Relaxed structures from a DFT study of these cases:
- the reaction Al* + F* + H2O(g) → Al(OH)* + HF(g) at a top Al atom (originally bonded to 3 F and 3 O) on fluorinated α-Al2O3(0001), with 10.2 F per nm²
- the reaction Al(OH)* + 2 F* → Al vacancy + AlF2(OH)(g) at a top Al atom (originally bonded to 3 F and 3 O) on fluorinated α-Al2O3(0001), with 10.2 F per nm²
- the reaction Al* + 3 F* → Al vacancy + AlF3(g) at a top Al atom (originally bonded to 3 F and 3 O) on fluorinated α-Al2O3(0001), with 10.2 F per nm²
- the reaction Al* + 3 F* + H2O(g) → Al vacancy + AlF2(OH)(g) + HF(g) at a top Al atom (originally bonded to 3 F and 3 O) on fluorinated α-Al2O3(0001), with 10.2 F per nm²
- a top Al atom (originally bonded to 3 F and 3 O) carrying 1 OH (the surface has 1 F fewer) on fluorinated α-Al2O3(0001), with 10.2 F per nm²

They can include metastable forms and reference structures, such as a clean host or a free molecule. Learned potentials proposed many of the starting structures, and made any amorphous part.

A slab (Al56F27HO71), relaxed in r2SCAN+rVV10 with the first 42 atoms held:
155
Lattice="12.5758 0 0 -6.2879 10.891 0 0 0 30" pbc="T T F"
F 8.126 1.446 6.001
F 3.639 3.002 6.001
F -0.848 4.56 6
F 7.23 6.113 6.001
F 2.74 7.672 6
F -1.755 9.225 6
F 6.331 10.783 6
Al 0.031 0.167 7.603
Al 8.114 1.724 7.604
Al 3.624 3.28 7.603
Al -0.867 4.836 7.604
Al 7.217 6.391 7.604
Al 2.726 7.947 7.604
Al -1.766 9.503 7.603
F 8.436 0.029 8.319
F 3.944 1.584 8.319
F -0.547 3.14 8.318
F 7.538 4.697 8.318
F 3.046 6.253 8.318
F -1.445 7.808 8.318
F 6.639 9.364 8.318
O 11.106 0.622 8.385
O 1.325 1.072 8.357
O 6.614 2.178 8.385
O 9.409 2.628 8.357
O 2.123 3.734 8.385
O 4.918 4.184 8.357
O -2.368 5.29 8.385
O 0.427 5.74 8.357
O 5.716 6.846 8.385
O -4.065 7.295 8.357
O 1.225 8.402 8.385
O 4.02 8.852 8.357
O -3.267 9.957 8.384
O -0.472 10.407 8.357
Al 5.508 1.033 9.221
Al 1.017 2.589 9.221
Al 9.102 4.145 9.221
Al 4.61 5.701 9.221
Al 0.118 7.257 9.221
Al -4.372 8.813 9.221
Al 3.712 10.369 9.221
Al 2.663 0.471 9.543
Al 10.748 2.026 9.541
Al 6.254 3.58 9.546
Al 1.765 5.137 9.542
Al -2.728 6.692 9.542
Al 5.358 8.249 9.54
Al 0.866 9.805 9.541
O 4.288 0.111 10.469
O 6.813 0.525 10.488
O 9.611 0.901 10.465
O -0.2 1.667 10.467
O 2.326 2.082 10.493
O 5.117 2.455 10.472
O 7.881 3.221 10.47
O 10.406 3.636 10.486
O 0.629 4.012 10.467
O 3.389 4.779 10.468
O 5.915 5.195 10.487
O 8.71 5.566 10.469
O -1.102 6.332 10.467
O 1.423 6.75 10.487
O 4.221 7.125 10.466
O 6.983 7.888 10.468
O -3.068 8.304 10.487
O -0.273 8.679 10.465
O 2.493 9.446 10.465
O 5.018 9.862 10.487
O -4.762 10.235 10.465
Al 0.017 0.012 11.293
Al 8.099 1.565 11.297
Al 3.609 3.127 11.312
Al -0.885 4.674 11.292
Al 7.199 6.231 11.297
Al 2.71 7.791 11.29
Al -1.783 9.346 11.293
Al 5.378 1.031 11.822
Al 0.89 2.587 11.822
Al 8.96 4.141 11.825
Al 4.477 5.698 11.819
Al -0.016 7.252 11.817
Al -4.504 8.808 11.817
Al 3.582 10.368 11.817
O 8.361 0.14 12.646
O 11.156 0.516 12.625
O 1.104 0.93 12.649
O 6.665 2.067 12.632
O 9.189 2.485 12.65
O -0.624 3.251 12.649
O 2.176 3.623 12.636
O 4.692 4.051 12.646
O -2.324 5.18 12.628
O 0.204 5.597 12.646
O 5.758 6.741 12.631
O 8.285 7.15 12.647
O -1.528 7.914 12.649
O 1.269 8.296 12.622
O 3.797 8.71 12.645
O 6.562 9.477 12.647
O -3.221 9.849 12.625
O -0.695 10.261 12.647
O 3.881 1.697 12.677
O 7.447 4.801 12.662
O 2.967 6.368 12.652
Al 2.728 0.572 13.585
Al 10.813 2.127 13.577
Al 6.297 3.665 13.605
Al 1.829 5.236 13.575
Al -2.666 6.787 13.579
Al 5.427 8.357 13.567
Al 0.934 9.906 13.569
Al 12.461 0.009 13.887
Al 7.969 1.564 13.892
Al 3.493 3.118 13.925
Al -1.012 4.675 13.885
Al 7.067 6.226 13.888
Al 2.568 7.79 13.88
Al -1.918 9.33 13.884
O 6.871 0.405 14.726
O 2.353 1.976 14.737
O 10.463 3.534 14.734
O 5.952 5.106 14.749
O 1.464 6.65 14.727
O -3.028 8.194 14.73
O 5.063 9.758 14.726
F 9.536 1.013 14.801
O -0.429 1.52 14.761
O 7.681 3.083 14.768
F 0.55 4.129 14.801
O 3.161 4.655 14.763
F 8.636 5.682 14.807
O -1.324 6.187 14.76
F 4.131 7.263 14.822
O 6.759 7.747 14.756
F -0.354 8.788 14.805
O 2.272 9.301 14.755
F -4.843 10.346 14.804
O -2.231 10.836 14.763
O 5.069 2.617 14.895
Al 5.361 0.847 15.488
Al 0.857 2.433 15.516
Al 8.969 3.99 15.518
Al 4.44 5.596 15.494
Al -0.034 7.096 15.515
Al -4.525 8.651 15.512
Al 3.562 10.209 15.509
H 5.22 3.077 15.74
F 5.381 1.143 17.099
F 0.841 2.711 17.12
F 8.939 4.242 17.126
F 4.456 5.721 17.118
F -0.047 7.353 17.122
F -4.54 8.899 17.12
F 3.548 10.467 17.115

A slab (Al56F27HO71), relaxed in r2SCAN+rVV10 with the first 42 atoms held:
155
Lattice="12.5758 0 0 -6.2879 10.891 0 0 0 30" pbc="T T F"
F 8.126 1.446 6.001
F 3.639 3.002 6.001
F -0.848 4.56 6
F 7.23 6.113 6.001
F 2.74 7.672 6
F -1.755 9.225 6
F 6.331 10.783 6
Al 0.031 0.167 7.603
Al 8.114 1.724 7.604
Al 3.624 3.28 7.603
Al -0.867 4.836 7.604
Al 7.217 6.391 7.604
Al 2.726 7.947 7.604
Al -1.766 9.503 7.603
F 8.436 0.029 8.319
F 3.944 1.584 8.319
F -0.547 3.14 8.318
F 7.538 4.697 8.318
F 3.046 6.253 8.318
F -1.445 7.808 8.318
F 6.639 9.364 8.318
O 11.106 0.622 8.385
O 1.325 1.072 8.357
O 6.614 2.178 8.385
O 9.409 2.628 8.357
O 2.123 3.734 8.385
O 4.918 4.184 8.357
O -2.368 5.29 8.385
O 0.427 5.74 8.357
O 5.716 6.846 8.385
O -4.065 7.295 8.357
O 1.225 8.402 8.385
O 4.02 8.852 8.357
O -3.267 9.957 8.384
O -0.472 10.407 8.357
Al 5.508 1.033 9.221
Al 1.017 2.589 9.221
Al 9.102 4.145 9.221
Al 4.61 5.701 9.221
Al 0.118 7.257 9.221
Al -4.372 8.813 9.221
Al 3.712 10.369 9.221
Al 2.663 0.47 9.542
Al 10.747 2.026 9.542
Al 6.256 3.581 9.543
Al 1.764 5.137 9.543
Al -2.727 6.693 9.543
Al 5.357 8.249 9.543
Al 0.866 9.805 9.542
O 4.289 0.11 10.467
O 6.813 0.525 10.487
O 9.611 0.9 10.467
O -0.203 1.666 10.468
O 2.321 2.082 10.487
O 5.118 2.456 10.466
O 7.882 3.222 10.468
O 10.406 3.637 10.488
O 0.626 4.012 10.466
O 3.391 4.778 10.467
O 5.916 5.193 10.488
O 8.712 5.567 10.468
O -1.101 6.333 10.468
O 1.423 6.749 10.488
O 4.22 7.124 10.467
O 6.984 7.889 10.468
O -3.067 8.305 10.488
O -0.271 8.679 10.467
O 2.492 9.446 10.468
O 5.017 9.861 10.488
O -4.763 10.235 10.467
Al 0.015 0.01 11.296
Al 8.098 1.566 11.295
Al 3.608 3.122 11.295
Al -0.884 4.677 11.295
Al 7.201 6.233 11.296
Al 2.709 7.789 11.295
Al -1.781 9.346 11.296
Al 5.375 1.031 11.821
Al 0.885 2.586 11.821
Al 8.967 4.142 11.822
Al 4.477 5.698 11.82
Al -0.014 7.254 11.82
Al -4.506 8.81 11.821
Al 3.58 10.365 11.82
O 11.153 0.514 12.63
O 1.103 0.928 12.65
O 3.86 1.697 12.644
O 6.663 2.07 12.625
O 9.186 2.486 12.649
O 2.169 3.628 12.628
O 4.695 4.043 12.648
O -2.322 5.184 12.63
O 0.203 5.598 12.649
O 5.763 6.739 12.629
O 1.272 8.295 12.629
O 3.797 8.709 12.65
O -3.22 9.849 12.627
O -0.694 10.265 12.647
O 8.357 0.138 12.65
O -0.627 3.252 12.651
O 7.457 4.807 12.654
O 2.967 6.364 12.652
O 8.289 7.153 12.651
O -1.524 7.92 12.653
O 6.559 9.474 12.653
Al 2.733 0.572 13.581
Al 10.812 2.127 13.578
Al 6.316 3.678 13.583
Al 1.83 5.237 13.578
Al -2.661 6.797 13.579
Al 5.422 8.349 13.581
Al 0.93 9.907 13.58
Al 12.46 0.007 13.891
Al 7.963 1.56 13.888
Al 3.478 3.117 13.89
Al -1.015 4.675 13.889
Al 7.068 6.228 13.89
Al 2.578 7.785 13.889
Al -1.914 9.347 13.891
O 6.859 0.42 14.734
O 2.365 1.979 14.732
O 10.454 3.534 14.735
O 5.961 5.088 14.737
O 1.468 6.645 14.734
O -3.021 8.202 14.736
O 5.061 9.757 14.737
F 9.534 1.015 14.801
O -0.425 1.523 14.761
F 5.046 2.569 14.782
O 7.661 3.076 14.76
F 0.55 4.128 14.805
O 3.169 4.634 14.761
F 8.633 5.679 14.811
O -1.323 6.19 14.764
F 4.142 7.236 14.807
O 6.762 7.744 14.763
F -0.349 8.793 14.804
O 2.271 9.299 14.762
F -4.841 10.348 14.807
O -2.217 10.864 14.755
Al 5.362 0.864 15.549
Al 0.868 2.431 15.515
Al 8.951 3.984 15.512
Al 4.46 5.538 15.517
Al -0.031 7.1 15.514
Al -4.522 8.654 15.516
Al 3.559 10.212 15.511
F 0.837 2.703 17.119
F 8.925 4.22 17.123
F 4.449 5.803 17.124
F -0.047 7.38 17.118
F -4.539 8.907 17.124
F 3.508 10.493 17.116
O 5.234 1.151 17.181
H 5.854 1.135 17.904

A slab (Al56F27HO71), relaxed in r2SCAN+rVV10 with the first 42 atoms held:
155
Lattice="12.5758 0 0 -6.2879 10.891 0 0 0 30" pbc="T T F"
F 8.126 1.446 6.001
F 3.639 3.002 6.001
F -0.848 4.56 6
F 7.23 6.113 6.001
F 2.74 7.672 6
F -1.755 9.225 6
F 6.331 10.783 6
Al 0.031 0.167 7.603
Al 8.114 1.724 7.604
Al 3.624 3.28 7.603
Al -0.867 4.836 7.604
Al 7.217 6.391 7.604
Al 2.726 7.947 7.604
Al -1.766 9.503 7.603
F 8.436 0.029 8.319
F 3.944 1.584 8.319
F -0.547 3.14 8.318
F 7.538 4.697 8.318
F 3.046 6.253 8.318
F -1.445 7.808 8.318
F 6.639 9.364 8.318
O 11.106 0.622 8.385
O 1.325 1.072 8.357
O 6.614 2.178 8.385
O 9.409 2.628 8.357
O 2.123 3.734 8.385
O 4.918 4.184 8.357
O -2.368 5.29 8.385
O 0.427 5.74 8.357
O 5.716 6.846 8.385
O -4.065 7.295 8.357
O 1.225 8.402 8.385
O 4.02 8.852 8.357
O -3.267 9.957 8.384
O -0.472 10.407 8.357
Al 5.508 1.033 9.221
Al 1.017 2.589 9.221
Al 9.102 4.145 9.221
Al 4.61 5.701 9.221
Al 0.118 7.257 9.221
Al -4.372 8.813 9.221
Al 3.712 10.369 9.221
Al 2.663 0.47 9.542
Al 10.747 2.026 9.543
Al 6.256 3.581 9.543
Al 1.764 5.138 9.543
Al -2.727 6.693 9.543
Al 5.357 8.249 9.543
Al 0.866 9.805 9.543
O 4.289 0.11 10.467
O 6.813 0.526 10.487
O 9.61 0.9 10.467
O -0.203 1.666 10.468
O 2.321 2.082 10.487
O 5.119 2.456 10.466
O 7.882 3.223 10.467
O 10.406 3.637 10.488
O 0.627 4.012 10.467
O 3.39 4.778 10.467
O 5.915 5.194 10.488
O 8.712 5.568 10.467
O -1.101 6.333 10.468
O 1.423 6.749 10.488
O 4.22 7.124 10.468
O 6.984 7.889 10.468
O -3.068 8.305 10.487
O -0.271 8.679 10.467
O 2.492 9.445 10.468
O 5.016 9.861 10.488
O -4.762 10.235 10.467
Al 0.015 0.01 11.294
Al 8.098 1.566 11.297
Al 3.608 3.122 11.294
Al -0.884 4.677 11.295
Al 7.201 6.233 11.296
Al 2.709 7.789 11.296
Al -1.782 9.345 11.295
Al 5.376 1.03 11.821
Al 0.885 2.586 11.82
Al 8.967 4.142 11.822
Al 4.478 5.698 11.821
Al -0.014 7.254 11.821
Al -4.506 8.809 11.82
Al 3.578 10.366 11.821
O 11.153 0.515 12.628
O 1.102 0.93 12.649
O 3.863 1.696 12.646
O 6.664 2.072 12.624
O 9.187 2.486 12.649
O 2.17 3.627 12.629
O 4.695 4.043 12.647
O -2.322 5.182 12.629
O 0.204 5.596 12.65
O 5.762 6.739 12.63
O 8.288 7.153 12.65
O 1.271 8.295 12.63
O -3.22 9.85 12.627
O -0.696 10.263 12.647
O 8.356 0.139 12.651
O -0.626 3.251 12.652
O 7.455 4.807 12.653
O 2.967 6.364 12.652
O -1.525 7.918 12.651
O 3.797 8.709 12.65
O 6.559 9.474 12.651
Al 2.731 0.571 13.577
Al 10.81 2.126 13.579
Al 6.317 3.677 13.586
Al 1.831 5.237 13.579
Al -2.662 6.794 13.578
Al 5.423 8.35 13.579
Al 0.93 9.909 13.582
Al 12.458 0.007 13.888
Al 7.963 1.562 13.892
Al 3.482 3.116 13.888
Al -1.016 4.674 13.889
Al 7.068 6.229 13.89
Al 2.576 7.786 13.89
Al -1.913 9.344 13.889
O 6.852 0.424 14.727
O 2.37 1.977 14.731
O 10.453 3.533 14.735
O 5.959 5.091 14.735
O 1.47 6.643 14.736
O -3.022 8.201 14.732
O 5.062 9.757 14.734
F 9.533 1.013 14.806
O -0.424 1.522 14.762
F 5.05 2.572 14.784
O 7.664 3.08 14.761
F 0.549 4.124 14.81
O 3.169 4.632 14.762
F 8.635 5.682 14.803
O -1.322 6.189 14.762
F 4.142 7.235 14.807
O 6.763 7.745 14.764
F -0.349 8.791 14.804
O 2.271 9.301 14.764
F -4.841 10.35 14.803
O -2.221 10.859 14.758
Al 5.359 0.861 15.55
Al 0.87 2.429 15.51
Al 8.953 3.986 15.516
Al 4.459 5.54 15.517
Al -0.031 7.098 15.514
Al -4.52 8.656 15.512
Al 3.562 10.21 15.516
F 0.88 2.676 17.121
F 8.945 4.265 17.12
F 4.436 5.801 17.124
F -0.051 7.36 17.121
F -4.52 8.943 17.116
F 3.559 10.473 17.122
O 5.446 1.139 17.185
H 4.835 1.03 17.908

A slab (Al56F27HO71), relaxed in r2SCAN+rVV10 with the first 42 atoms held:
155
Lattice="12.5758 0 0 -6.2879 10.891 0 0 0 30" pbc="T T F"
F 8.126 1.446 6.001
F 3.639 3.002 6.001
F -0.848 4.56 6
F 7.23 6.113 6.001
F 2.74 7.672 6
F -1.755 9.225 6
F 6.331 10.783 6
Al 0.031 0.167 7.603
Al 8.114 1.724 7.604
Al 3.624 3.28 7.603
Al -0.867 4.836 7.604
Al 7.217 6.391 7.604
Al 2.726 7.947 7.604
Al -1.766 9.503 7.603
F 8.436 0.029 8.319
F 3.944 1.584 8.319
F -0.547 3.14 8.318
F 7.538 4.697 8.318
F 3.046 6.253 8.318
F -1.445 7.808 8.318
F 6.639 9.364 8.318
O 11.106 0.622 8.385
O 1.325 1.072 8.357
O 6.614 2.178 8.385
O 9.409 2.628 8.357
O 2.123 3.734 8.385
O 4.918 4.184 8.357
O -2.368 5.29 8.385
O 0.427 5.74 8.357
O 5.716 6.846 8.385
O -4.065 7.295 8.357
O 1.225 8.402 8.385
O 4.02 8.852 8.357
O -3.267 9.957 8.384
O -0.472 10.407 8.357
Al 5.508 1.033 9.221
Al 1.017 2.589 9.221
Al 9.102 4.145 9.221
Al 4.61 5.701 9.221
Al 0.118 7.257 9.221
Al -4.372 8.813 9.221
Al 3.712 10.369 9.221
Al 2.668 0.476 9.543
Al 10.75 2.03 9.536
Al 6.246 3.581 9.547
Al 1.768 5.134 9.547
Al -2.728 6.693 9.54
Al 5.358 8.246 9.541
Al 0.869 9.807 9.537
O 4.297 0.105 10.47
O 6.816 0.517 10.484
O 9.612 0.904 10.467
O -0.206 1.671 10.458
O 2.323 2.083 10.49
O 5.118 2.451 10.477
O 7.875 3.233 10.458
O 10.409 3.65 10.486
O 0.629 4.013 10.473
O 3.385 4.781 10.465
O 5.918 5.194 10.479
O 8.712 5.573 10.479
O -1.109 6.336 10.468
O 1.422 6.755 10.487
O 4.222 7.124 10.468
O 6.992 7.885 10.471
O -3.065 8.301 10.489
O -0.265 8.685 10.472
O 2.497 9.44 10.466
O 5.02 9.861 10.482
O -4.753 10.236 10.464
Al 0.027 0.017 11.276
Al 8.082 1.575 11.279
Al 3.603 3.124 11.336
Al -0.88 4.681 11.299
Al 7.184 6.226 11.305
Al 2.716 7.777 11.302
Al -1.78 9.349 11.285
Al 5.37 1.044 11.849
Al 0.901 2.603 11.834
Al 8.949 4.175 11.812
Al 4.459 5.69 11.827
Al 0.005 7.249 11.811
Al -4.49 8.797 11.817
Al 3.588 10.352 11.796
O 8.381 0.137 12.64
O 11.181 0.497 12.608
O 1.073 0.951 12.641
O 6.689 2.04 12.637
O 9.184 2.526 12.597
O 4.694 4.057 12.62
O 0.196 5.608 12.625
O 5.769 6.733 12.618
O -1.497 7.926 12.646
O 1.286 8.302 12.632
O 3.801 8.707 12.645
O 6.571 9.463 12.621
O -3.194 9.845 12.614
O 3.854 1.668 12.661
O -0.632 3.228 12.66
O 2.187 3.609 12.654
O 7.455 4.805 12.688
O -2.331 5.155 12.693
O 2.955 6.362 12.667
O 8.313 7.135 12.667
O -0.676 10.283 12.7
Al 10.757 2.079 13.438
Al 0.963 9.888 13.536
Al 2.674 0.546 13.56
Al 6.244 3.651 13.634
Al -2.624 6.813 13.572
Al 5.439 8.33 13.557
Al 1.813 5.204 13.659
Al 8.043 1.585 13.874
Al -0.927 4.67 13.909
Al 7.073 6.233 13.899
Al 2.603 7.79 13.903
Al -1.875 9.335 13.876
Al 6.208 10.841 13.874
Al 3.501 3.093 13.967
F 6.991 0.392 14.697
F 5.075 2.725 14.717
O 7.636 3.078 14.741
F 0.588 4.282 14.738
O 6.79 7.772 14.725
O -3.005 8.227 14.72
O 5.061 9.719 14.699
F -2.251 10.806 14.726
O 9.63 1.175 14.755
O 2.444 1.929 14.78
O 10.543 3.479 14.798
O 3.188 4.654 14.779
O 5.982 5.13 14.763
O -1.328 6.195 14.772
O 1.478 6.699 14.752
F 4.156 7.243 14.812
F -0.328 8.835 14.814
O 2.296 9.338 14.786
O -4.837 10.509 14.856
O -0.42 1.425 14.954
F 8.629 5.615 15.017
Al 8.938 3.928 15.422
Al -4.532 8.791 15.448
Al 3.592 10.37 15.352
Al 4.472 5.546 15.524
Al -0.031 7.11 15.516
Al 1.212 1.274 15.79
Al 10.793 2.009 16.154
O 10.326 0.328 16.887
F 9.321 3.061 16.868
F 4.47 5.842 17.134
F -0.069 7.376 17.127
F -4.547 8.764 17.09
F -0.683 2.697 17.197
F 1.343 0.962 17.386
H 4.489 10.871 17.663

A slab (Al56F27HO71), relaxed in r2SCAN+rVV10 with the first 42 atoms held:
155
Lattice="12.5758 0 0 -6.2879 10.891 0 0 0 30" pbc="T T F"
F 8.126 1.446 6.001
F 3.639 3.002 6.001
F -0.848 4.56 6
F 7.23 6.113 6.001
F 2.74 7.672 6
F -1.755 9.225 6
F 6.331 10.783 6
Al 0.031 0.167 7.603
Al 8.114 1.724 7.604
Al 3.624 3.28 7.603
Al -0.867 4.836 7.604
Al 7.217 6.391 7.604
Al 2.726 7.947 7.604
Al -1.766 9.503 7.603
F 8.436 0.029 8.319
F 3.944 1.584 8.319
F -0.547 3.14 8.318
F 7.538 4.697 8.318
F 3.046 6.253 8.318
F -1.445 7.808 8.318
F 6.639 9.364 8.318
O 11.106 0.622 8.385
O 1.325 1.072 8.357
O 6.614 2.178 8.385
O 9.409 2.628 8.357
O 2.123 3.734 8.385
O 4.918 4.184 8.357
O -2.368 5.29 8.385
O 0.427 5.74 8.357
O 5.716 6.846 8.385
O -4.065 7.295 8.357
O 1.225 8.402 8.385
O 4.02 8.852 8.357
O -3.267 9.957 8.384
O -0.472 10.407 8.357
Al 5.508 1.033 9.221
Al 1.017 2.589 9.221
Al 9.102 4.145 9.221
Al 4.61 5.701 9.221
Al 0.118 7.257 9.221
Al -4.372 8.813 9.221
Al 3.712 10.369 9.221
Al 2.668 0.476 9.544
Al 10.751 2.03 9.533
Al 1.77 5.135 9.545
Al -2.728 6.693 9.54
Al 5.36 8.245 9.539
Al 0.868 9.808 9.538
Al 6.245 3.58 9.551
O 4.296 0.108 10.474
O 6.815 0.518 10.486
O 9.609 0.904 10.463
O -0.206 1.672 10.452
O 2.325 2.086 10.49
O 5.117 2.451 10.485
O 7.874 3.232 10.461
O 10.409 3.65 10.484
O 0.631 4.014 10.469
O 3.386 4.782 10.466
O 5.919 5.194 10.481
O 8.712 5.572 10.481
O -1.108 6.338 10.468
O 1.422 6.757 10.488
O 4.223 7.123 10.469
O 6.994 7.882 10.469
O -3.063 8.302 10.491
O -0.266 8.687 10.475
O 2.497 9.438 10.467
O 5.02 9.856 10.474
O -4.753 10.233 10.46
Al 0.025 0.015 11.266
Al 8.081 1.574 11.277
Al 3.601 3.127 11.345
Al -0.876 4.681 11.289
Al 7.185 6.227 11.308
Al 2.718 7.774 11.303
Al -1.783 9.353 11.29
Al 0.908 2.599 11.829
Al 8.95 4.177 11.813
Al 4.462 5.688 11.828
Al 0.004 7.255 11.811
Al -4.484 8.798 11.819
Al 3.586 10.347 11.788
Al 5.359 1.051 11.861
O 8.381 0.139 12.639
O 11.181 0.48 12.581
O 1.073 0.946 12.625
O 6.688 2.045 12.649
O 9.189 2.527 12.598
O -0.628 3.233 12.644
O 4.695 4.058 12.626
O 0.198 5.613 12.622
O 5.771 6.728 12.62
O -1.494 7.931 12.65
O 1.286 8.307 12.638
O 3.801 8.706 12.649
O 6.57 9.453 12.609
O -3.195 9.849 12.619
O 3.843 1.669 12.684
O 2.185 3.615 12.651
O 7.458 4.801 12.697
O -2.329 5.157 12.694
O 2.957 6.365 12.668
O 8.316 7.133 12.668
O -0.678 10.29 12.709
Al 10.779 2.061 13.406
Al 0.96 9.895 13.536
Al 2.646 0.55 13.608
Al 6.243 3.654 13.647
Al -2.624 6.82 13.575
Al 5.446 8.323 13.555
Al 1.816 5.209 13.653
Al 8.048 1.596 13.872
Al -0.923 4.678 13.89
Al 7.081 6.233 13.905
Al 2.606 7.794 13.905
Al -1.885 9.347 13.881
Al 6.233 10.825 13.855
Al 3.484 3.087 13.981
F 6.999 0.4 14.703
O 9.63 1.179 14.742
F 5.067 2.731 14.732
F 0.585 4.287 14.734
O 6.794 7.774 14.723
O -3.005 8.232 14.722
O 5.07 9.718 14.693
F -2.257 10.818 14.738
O -0.447 1.41 14.849
O 2.386 1.958 14.792
O 7.651 3.079 14.771
O -2.004 3.476 14.798
O 3.184 4.659 14.779
O 5.986 5.131 14.772
O -1.327 6.194 14.769
O 1.478 6.705 14.751
F 4.155 7.242 14.821
F -0.327 8.841 14.823
O 2.304 9.346 14.796
O -4.846 10.511 14.851
F 8.64 5.605 15.025
Al 3.609 10.385 15.309
Al 8.967 3.922 15.448
Al 4.471 5.545 15.524
Al -0.033 7.114 15.509
Al -4.535 8.807 15.457
Al 1.138 1.389 15.873
Al 10.867 2.034 16.077
F 10.426 0.341 16.817
F -0.264 2.462 16.946
O 9.535 3.078 16.929
F 4.467 5.798 17.143
F -0.07 7.333 17.13
F -4.533 8.677 17.094
F 1.64 0.82 17.331
H 9.049 2.845 17.724

A slab (Al56F27HO71), relaxed in r2SCAN+rVV10 with the first 42 atoms held:
155
Lattice="12.5758 0 0 -6.2879 10.891 0 0 0 30" pbc="T T F"
F 8.126 1.446 6.001
F 3.639 3.002 6.001
F -0.848 4.56 6
F 7.23 6.113 6.001
F 2.74 7.672 6
F -1.755 9.225 6
F 6.331 10.783 6
Al 0.031 0.167 7.603
Al 8.114 1.724 7.604
Al 3.624 3.28 7.603
Al -0.867 4.836 7.604
Al 7.217 6.391 7.604
Al 2.726 7.947 7.604
Al -1.766 9.503 7.603
F 8.436 0.029 8.319
F 3.944 1.584 8.319
F -0.547 3.14 8.318
F 7.538 4.697 8.318
F 3.046 6.253 8.318
F -1.445 7.808 8.318
F 6.639 9.364 8.318
O 11.106 0.622 8.385
O 1.325 1.072 8.357
O 6.614 2.178 8.385
O 9.409 2.628 8.357
O 2.123 3.734 8.385
O 4.918 4.184 8.357
O -2.368 5.29 8.385
O 0.427 5.74 8.357
O 5.716 6.846 8.385
O -4.065 7.295 8.357
O 1.225 8.402 8.385
O 4.02 8.852 8.357
O -3.267 9.957 8.384
O -0.472 10.407 8.357
Al 5.508 1.033 9.221
Al 1.017 2.589 9.221
Al 9.102 4.145 9.221
Al 4.61 5.701 9.221
Al 0.118 7.257 9.221
Al -4.372 8.813 9.221
Al 3.712 10.369 9.221
Al 2.674 0.478 9.54
Al 10.747 2.034 9.532
Al -2.727 6.692 9.543
Al 5.359 8.242 9.535
Al 0.866 9.807 9.541
Al 6.251 3.583 9.552
Al 1.765 5.134 9.55
O 4.298 0.109 10.478
O 6.814 0.523 10.497
O 9.608 0.901 10.459
O -0.201 1.675 10.451
O 2.328 2.086 10.491
O 5.124 2.452 10.487
O 7.878 3.228 10.461
O 10.412 3.645 10.482
O 0.627 4.014 10.481
O 3.385 4.778 10.47
O 5.915 5.196 10.478
O 8.714 5.571 10.476
O -1.108 6.339 10.473
O 1.419 6.752 10.488
O 4.221 7.122 10.467
O 6.99 7.887 10.459
O -3.061 8.31 10.487
O -0.268 8.687 10.48
O 2.493 9.436 10.465
O 5.02 9.851 10.467
O -4.75 10.239 10.457
Al 0.022 0.016 11.234
Al 8.09 1.577 11.293
Al 3.609 3.129 11.335
Al -0.891 4.685 11.318
Al 7.187 6.227 11.307
Al 2.712 7.768 11.297
Al -1.779 9.351 11.293
Al 0.902 2.611 11.826
Al 8.949 4.182 11.823
Al 4.47 5.686 11.831
Al -0.014 7.245 11.828
Al -4.48 8.793 11.804
Al 3.577 10.341 11.779
Al 5.388 1.056 11.86
O 11.183 0.48 12.545
O 8.387 0.141 12.64
O 1.09 0.951 12.632
O 9.193 2.53 12.604
O 4.701 4.056 12.637
O 0.202 5.605 12.641
O 5.773 6.732 12.621
O 8.306 7.157 12.636
O 1.276 8.302 12.637
O 3.796 8.701 12.639
O 6.581 9.452 12.605
O -3.204 9.857 12.625
O 3.866 1.677 12.679
O 6.705 2.054 12.676
O -0.634 3.232 12.664
O 2.19 3.602 12.665
O 7.44 4.803 12.659
O -2.305 5.144 12.678
O 2.955 6.357 12.666
O -1.519 7.921 12.67
O -0.68 10.29 12.715
Al 10.764 2.063 13.397
Al 5.443 8.307 13.542
Al 0.964 9.903 13.529
Al 2.691 0.561 13.553
Al -2.674 6.782 13.632
Al 6.3 3.672 13.68
Al 1.807 5.201 13.657
Al 6.202 10.81 13.79
Al 8.066 1.63 13.914
Al -0.958 4.663 13.941
Al 7.12 6.241 13.905
Al 2.596 7.776 13.892
Al -1.885 9.327 13.884
Al 3.544 3.123 13.956
F 7.016 0.402 14.71
O 9.651 1.134 14.728
O -0.481 1.459 14.721
F 5.101 2.742 14.742
F 8.708 5.704 14.702
O 6.799 7.793 14.73
O 5.072 9.716 14.656
F -2.274 10.814 14.732
O 2.467 1.965 14.816
O 7.728 3.119 14.813
F 0.584 4.256 14.754
O 3.196 4.664 14.784
O 6.003 5.153 14.77
O -1.314 6.207 14.784
O 1.481 6.691 14.756
F 4.162 7.252 14.808
O -3.027 8.262 14.752
F -0.338 8.844 14.837
O 2.284 9.318 14.787
O -2.013 3.488 14.933
O -4.899 10.594 14.911
Al 3.595 10.334 15.282
Al 4.489 5.558 15.523
Al -0.024 7.123 15.516
Al -4.553 8.828 15.467
Al 1.072 1.417 15.614
Al 8.942 3.965 15.757
Al 10.874 1.918 16.046
F 10.494 0.197 16.771
O 0.009 1.987 16.959
F 9.611 2.643 16.993
F 8.634 4.957 17.039
F 4.415 5.828 17.137
F -0.021 7.351 17.137
F -4.576 9.044 17.104
H 0.187 2.192 17.881
